First-principles data

| Crystal | System | Method | Remark | Core-level P 2p3/2 binding-energy shift (relative to P bonded to 3 Cl in gaseous PCl3, after adding the adsorbate-free surface's work function) [eV] |
|---|---|---|---|---|
| bare TiN(100) surface | P atom (in Cl2P; bonded to 2 Cl, and to Ti of the surface) of reacted PCl3 (split into Cl2P (on Ti) and Cl (on Ti)), coverage 0.86 × 10¹⁴ cm⁻² | PBEsol ΔSCF on r2SCAN+rVV10 geometries | not checked against measurements; other products may be lower | -6.56 |